Calculated properties

[HSE06 on r²SCAN geometries] amorphous In-Ga-Zn-O (In:Ga:Zn = 1:3:2), In atom (bonded to 6 O; 3.55 Å from the defect) at an O vacancy (charge +2; the missing O was bonded to 1 In and 2 Ga; nearest metals Ga at 2.2 Å, In at 2.6 Å, Ga at 3.0 Å, Zn at 3.4 Å and In at 3.5 Å) (remark: such values missed their lab check, which had only other elements; a learned potential made the glass; includes a lasting rearrangement of the glass): C_Q (e²qQ/h) of ¹¹⁵In = 132 MHz
[HSE06 on r²SCAN geometries] InGaZnO4 (amorphous), In atom (bonded to 6 O; 3.35 Å from the defect) at an O vacancy holding one H (charge -1; as H on metal; the missing O was bonded to 2 Ga and 1 Zn; nearest metals Ga at 1.9 Å, Zn at 2.5 Å, Ga at 2.9 Å, Ga at 3.1 Å and In at 3.6 Å) (remark: such values missed their lab check, which had only other elements; a learned potential made the glass; metals trap two of the electrons, and in HSE06 such forms are almost never as stable as charge +1; includes a lasting rearrangement of the glass): C_Q (e²qQ/h) of ¹¹⁵In = 222 MHz
[r²SCAN] non-crystalline In-Zn oxide of metal composition In:Zn = 5:1, In atom (bonded to 5 O; 2.81 Å from the defect) at an O vacancy holding one H (charge -1; as H on metal; the missing O was bonded to 3 In; nearest metals In at 1.9 Å, In at 2.0 Å, In at 2.4 Å, In at 2.7 Å and Zn at 4.0 Å) (remark: such values missed their lab check, which had only other elements; a learned potential made the glass; the structure isn't a minimum in HSE06; it may ionize in a larger cell; metals trap two of the electrons, and in HSE06 such forms are almost never as stable as charge +1): C_Q (e²qQ/h) of ¹¹⁵In = 240 MHz, electric field gradient asymmetry parameter = 0.55
[HSE06 on r²SCAN geometries] amorphous In-Ga-Zn-O (In:Ga:Zn = 3:1:2), In atom (with a share of the trapped electrons; neighbours O at 2.11, 2.13 and 2.25 Å; nearest metal Zn at 2.76 Å; 2.4 Å from the defect) at interstitial H (charge -1; as a hydroxyl; nearest metals Zn at 2.2 Å, In at 2.4 Å, In at 2.6 Å, In at 2.7 Å and Ga at 3.0 Å) (remark: such values missed their lab check, which had only other elements; a learned potential made the glass; metals trap two of the electrons, and in HSE06 such forms are almost never as stable as charge +1): C_Q (e²qQ/h) of ¹¹⁵In = -439 MHz, electric field gradient asymmetry parameter = 0.48
[LAK on r²SCAN geometries] amorphous In-Ga-Zn-O (In:Ga:Zn = 5:1:3), In atom (bonded to 6 O; 3.49 Å from the defect) at interstitial H (charge -1; as H on metal; nearest metals In at 1.9 Å, In at 2.1 Å, Ga at 2.2 Å, Zn at 3.0 Å and Zn at 3.1 Å) (remark: such values missed their lab check, which had only other elements; a learned potential made the glass; usually not the lowest form at this charge): C_Q (e²qQ/h) of ¹¹⁵In = -125 MHz
[r²SCAN with semicore states] amorphous In-Zn oxide (In:Zn = 1:1), In atom (bonded to 4 O at 1.99 to 2.21 Å), defect-free, quenched sample 1 (remark: such values missed their lab check, which had only other elements; a learned potential made the glass): C_Q (e²qQ/h) of ¹¹⁵In = -469 MHz
[LAK on r²SCAN geometries] amorphous In-Ga-Zn-O (In:Ga:Zn = 4:2:3), In atom (bonded to 4 O at 2.04 to 2.15 Å), melt-quench model no. 4, without defects (remark: such values missed their lab check, which had only other elements; a learned potential made the glass): C_Q (e²qQ/h) of ¹¹⁵In = -210 MHz
[LAK on r²SCAN geometries] In2O3 (amorphous), In atom (bonded to 4 O; to 5 O without the defect; 2.92 Å from the defect) at interstitial H (charge -1; as H on metal; nearest metals In at 1.9 Å, In at 2.0 Å, In at 2.9 Å, In at 3.1 Å and In at 3.1 Å) (remark: such values missed their lab check, which had only other elements; a learned potential made the glass; usually not the lowest form at this charge; the sign means little, as η is near 1): C_Q (e²qQ/h) of ¹¹⁵In = -111 MHz